DFT results

| Crystal | Space group | Case | expt. | Method | Remark | Result |
|---|---|---|---|---|---|---|
| 3C-SiC | F-43m | Ta on C's site, charge +1, Ta relaxed off the site, no free-carrier scattering, 1e20 defects/cm³ | - | HSE06 (partly with r2SCAN force constants) + T-matrix and Boltzmann transport | the same calculation in r2SCAN missed its lab check on dopants that give free carriers; the defect's scattering is probably a little low; may not be converged in the phonon mesh; from a small supercell, whose images affect the defect strongly | lattice thermal conductivity κL at 200 K 155 W/(m·K); lattice thermal conductivity κL at 400 K 113 W/(m·K); lattice thermal conductivity κL at 600 K 90.0 W/(m·K) |
| cubic diamond (C) | - | point defect N(C), 1×10²⁰ cm⁻³ of defects in the +1 charge state, neglecting phonon-carrier scattering | - | r2SCAN + T-matrix and Boltzmann transport | this method missed its lab check on dopants that give free carriers | lattice thermal conductivity κL at 200 K 4090 W/(m·K); lattice thermal conductivity κL at 400 K 1250 W/(m·K); lattice thermal conductivity κL at 600 K 819 W/(m·K) |
| wurtzite GaN | - | point defect W(Ga), direction-averaged, q = +3, n_def = 1e20 cm⁻³, carrier-phonon scattering not included | - | PBEsol (partly with r2SCAN force constants) + T-matrix and Boltzmann transport | the same calculation in r2SCAN missed its lab check on dopants that give free carriers; the defect's scattering is probably a little low; from a small supercell, whose images affect the defect strongly | lattice thermal conductivity κL at 200 K 121 W/(m·K); lattice thermal conductivity κL at 400 K 66.4 W/(m·K); lattice thermal conductivity κL at 600 K 48.4 W/(m·K) |
| zinc-blende AlAs | F-43m | F on As's site, charge +2, F relaxed off the site, no free-carrier scattering, 1e20 defects/cm³ | - | HSE06 (partly with r2SCAN force constants) + T-matrix and Boltzmann transport | the same calculation in r2SCAN missed its lab check on dopants that give free carriers; the defect's scattering is probably a little low | lattice thermal conductivity κL at 200 K 34.1 W/(m·K); lattice thermal conductivity κL at 400 K 21.6 W/(m·K); lattice thermal conductivity κL at 600 K 16.6 W/(m·K) |
| rock-salt MgO | - | point defect C(O), 1×10²⁰ cm⁻³ of defects in the -2 charge state, neglecting phonon-carrier scattering | - | r2SCAN + T-matrix and Boltzmann transport | this method missed its lab check on dopants that give free carriers; the defect's scattering is probably a little low | lattice thermal conductivity κL at 200 K 71.8 W/(m·K); lattice thermal conductivity κL at 400 K 34.1 W/(m·K); lattice thermal conductivity κL at 600 K 22.1 W/(m·K) |
| rhombohedral ZnInGaO4 | R3m, #160 | point defect Hf(Ga), ordered host, defect charge +1, defect density 1E20/cm³, carrier scattering of phonons omitted, direction-averaged | - | r2SCAN + T-matrix and Boltzmann transport | this method missed its lab check on dopants that give free carriers; the defect's scattering is probably a little low; the real, disordered material conducts heat much less well | lattice thermal conductivity κL at 200 K 33.9 W/(m·K); lattice thermal conductivity κL at 400 K 15.3 W/(m·K); lattice thermal conductivity κL at 600 K 9.98 W/(m·K) |
| β-Ga2O3 | C2/m, #12 | point defect Ni(Ga), octahedral Ga site, charge -1, 2 unpaired electrons, no free-carrier scattering, 1e20 defects/cm³, averaged over directions | - | HSE06 (partly with r2SCAN force constants) + T-matrix and Boltzmann transport | the same calculation in r2SCAN missed its lab check on dopants that give free carriers; the defect's scattering is probably a little low; leaves out scattering by the defect's spin or reorientation | lattice thermal conductivity κL at 200 K 26.3 W/(m·K); lattice thermal conductivity κL at 400 K 11.4 W/(m·K); lattice thermal conductivity κL at 600 K 7.44 W/(m·K) |
| zinc-blende GaAs | - | point defect B(As), 1×10²⁰ cm⁻³ of defects in the -2 charge state, neglecting phonon-carrier scattering | - | PBEsol (partly with r2SCAN force constants) + T-matrix and Boltzmann transport | the same calculation in r2SCAN missed its lab check on dopants that give free carriers; the defect's scattering is probably a little low | lattice thermal conductivity κL at 200 K 41.1 W/(m·K); lattice thermal conductivity κL at 400 K 20.8 W/(m·K); lattice thermal conductivity κL at 600 K 13.7 W/(m·K) |
| wurtzite InN | P63mc, #186 | directionally averaged | thermal conductivity = 1.2 W/(cm K) | PBEsol (partly with r2SCAN force constants) + Boltzmann transport (3- and 4-phonon and isotope scattering) | the host's gap nearly or wholly closes in this functional; only informally compared with measurements | lattice thermal conductivity κL at 200 K 196 W/(m·K); lattice thermal conductivity κL at 300 K 112 W/(m·K); lattice thermal conductivity κL at 400 K 76.6 W/(m·K); lattice thermal conductivity κL at 600 K 45.2 W/(m·K) |
| w-AlN | - | point defect H(i), direction-averaged, q = +1, n_def = 1e20 cm⁻³, carrier-phonon scattering not included | - | PBEsol (partly with r2SCAN force constants) + T-matrix and Boltzmann transport | the same calculation in r2SCAN missed its lab check on dopants that give free carriers; the defect's scattering is probably a little low; rough, as an atom is too loosely held to be harmonic | lattice thermal conductivity κL at 200 K 147 W/(m·K); lattice thermal conductivity κL at 400 K 91.9 W/(m·K); lattice thermal conductivity κL at 600 K 67.5 W/(m·K) |
| rutile SnO2 | P42/mnm | Al on Sn's site, charge -1, no free-carrier scattering, 1e20 defects/cm³, averaged over directions | - | HSE06 (partly with r2SCAN force constants) + T-matrix and Boltzmann transport | the same calculation in r2SCAN missed its lab check on dopants that give free carriers; the defect's scattering is probably a little low | lattice thermal conductivity κL at 200 K 60.8 W/(m·K); lattice thermal conductivity κL at 400 K 29.1 W/(m·K); lattice thermal conductivity κL at 600 K 19.2 W/(m·K) |
| corundum (Al2O3) | - | point defect Mo(Al), neutral defect with 3 unpaired electrons, concentration 1 × 10²⁰ cm⁻³, directionally averaged | - | r2SCAN + T-matrix and Boltzmann transport | this method missed its lab check; leaves out scattering by the defect's spin or reorientation | lattice thermal conductivity κL at 200 K 50.7 W/(m·K); lattice thermal conductivity κL at 400 K 22.4 W/(m·K); lattice thermal conductivity κL at 600 K 15.2 W/(m·K) |
| zinc-blende GaP | F-43m, #216 | point defect Si(P), 1×10²⁰ cm⁻³ of defects in the -1 charge state, neglecting phonon-carrier scattering | - | PBEsol (partly with r2SCAN force constants) + T-matrix and Boltzmann transport | the same calculation in r2SCAN missed its lab check on dopants that give free carriers; the defect's scattering is probably a little low | lattice thermal conductivity κL at 200 K 127 W/(m·K); lattice thermal conductivity κL at 400 K 56.9 W/(m·K); lattice thermal conductivity κL at 600 K 34.7 W/(m·K) |
| zinc-blende Ge0.5Si0.5 | - | point defect Bi(Si), ordered model, q = +1, n_def = 1×10²⁰ cm⁻³, without phonon-carrier scattering | - | HSE06 (partly with r2SCAN force constants) + T-matrix and Boltzmann transport | the same calculation in r2SCAN missed its lab check on dopants that give free carriers; from a small supercell, whose images affect the defect strongly; the real, disordered material conducts heat much less well | lattice thermal conductivity κL at 200 K 53.4 W/(m·K); lattice thermal conductivity κL at 400 K 34.4 W/(m·K); lattice thermal conductivity κL at 600 K 26.7 W/(m·K) |
| bixbyite In2O3 | - | point defect Zr(In), In site with C2 symmetry, charge state +1, free-carrier scattering neglected, defect concentration 1 × 10²⁰ cm⁻³ | - | r2SCAN + T-matrix and Boltzmann transport | this method missed its lab check on dopants that give free carriers; the defect's scattering is probably a little low | lattice thermal conductivity κL at 200 K 22.5 W/(m·K); lattice thermal conductivity κL at 400 K 9.49 W/(m·K); lattice thermal conductivity κL at 600 K 6.27 W/(m·K) |
| diamond cubic Si | Fd-3m | Ag on Si's site, charge +1, no free-carrier scattering, 1e20 defects/cm³ | - | HSE06 (partly with r2SCAN force constants) + T-matrix and Boltzmann transport | the same calculation in r2SCAN missed its lab check on dopants that give free carriers; may not be converged in the phonon mesh; rough, as its electronic state depends on the k-points; rough, as an atom is too loosely held to be harmonic; the force constants are rough | lattice thermal conductivity κL at 200 K 45.0 W/(m·K); lattice thermal conductivity κL at 400 K 31.9 W/(m·K); lattice thermal conductivity κL at 600 K 25.3 W/(m·K) |
| c-BAs | - | point defect Mo(B), 1×10²⁰ cm⁻³ of defects in the -1 charge state, neglecting phonon-carrier scattering | - | r2SCAN + T-matrix and Boltzmann transport | this method missed its lab check on dopants that give free carriers | lattice thermal conductivity κL at 200 K 169 W/(m·K); lattice thermal conductivity κL at 400 K 110 W/(m·K); lattice thermal conductivity κL at 600 K 88.3 W/(m·K) |
| diamond-cubic Ge | - | point defect Ga(Ge), 1×10²⁰ cm⁻³ of defects in the -1 charge state, neglecting phonon-carrier scattering | - | PBEsol (partly with r2SCAN force constants) + T-matrix and Boltzmann transport | the same calculation in r2SCAN missed its lab check on dopants that give free carriers; the host's gap nearly or wholly closes in this functional | lattice thermal conductivity κL at 200 K 73.0 W/(m·K); lattice thermal conductivity κL at 400 K 34.4 W/(m·K); lattice thermal conductivity κL at 600 K 21.7 W/(m·K) |
| alpha-BeO | - | point defect Cl(O), direction-averaged, q = +1, n_def = 1e20 cm⁻³, carrier-phonon scattering not included | - | HSE06 (partly with r2SCAN force constants) + T-matrix and Boltzmann transport | the same calculation in r2SCAN missed its lab check on dopants that give free carriers; the defect's scattering is probably a little low | lattice thermal conductivity κL at 200 K 322 W/(m·K); lattice thermal conductivity κL at 400 K 159 W/(m·K); lattice thermal conductivity κL at 600 K 110 W/(m·K) |
| zinc-blende AlP | F-43m, #216 | point defect Na(Al), 1×10²⁰ cm⁻³ of defects in the -2 charge state, neglecting phonon-carrier scattering | - | PBEsol (partly with r2SCAN force constants) + T-matrix and Boltzmann transport | the same calculation in r2SCAN missed its lab check on dopants that give free carriers; the defect's scattering is probably a little low | lattice thermal conductivity κL at 200 K 53.8 W/(m·K); lattice thermal conductivity κL at 400 K 29.8 W/(m·K); lattice thermal conductivity κL at 600 K 21.1 W/(m·K) |
| GaSb-I | - | point defect C(Ga), 1×10²⁰ cm⁻³ of defects in the +1 charge state, neglecting phonon-carrier scattering | - | PBEsol (partly with r2SCAN force constants) + T-matrix and Boltzmann transport | the same calculation in r2SCAN missed its lab check on dopants that give free carriers; the defect's scattering is probably a little low; the host's gap nearly or wholly closes in this functional; sensitive to a small gap between the defect's levels | lattice thermal conductivity κL at 200 K 30.2 W/(m·K); lattice thermal conductivity κL at 400 K 15.4 W/(m·K); lattice thermal conductivity κL at 600 K 9.91 W/(m·K) |
| zinc-blende InP | F-43m | Au on In's site, neutral, 2 unpaired electrons, 1e20 defects/cm³ | - | PBEsol (partly with r2SCAN force constants) + T-matrix and Boltzmann transport | the same calculation in r2SCAN missed its lab check; leaves out scattering by the defect's spin or reorientation; from a small supercell, whose images affect the defect strongly; sensitive to a small gap between the defect's levels | lattice thermal conductivity κL at 200 K 17.9 W/(m·K); lattice thermal conductivity κL at 400 K 11.1 W/(m·K); lattice thermal conductivity κL at 600 K 8.05 W/(m·K) |
| c-BP | - | point defect Co(B), defect charge +1, spin moment 1 μB, 1×10²⁰ defects per cm³, phonon-electron scattering not included | - | HSE06 (partly with r2SCAN force constants) + T-matrix and Boltzmann transport | the same calculation in r2SCAN missed its lab check on dopants that give free carriers; leaves out scattering by the defect's spin or reorientation; rough, as its spin state depends on the k-points | lattice thermal conductivity κL at 200 K 137 W/(m·K); lattice thermal conductivity κL at 400 K 82.8 W/(m·K); lattice thermal conductivity κL at 600 K 64.6 W/(m·K) |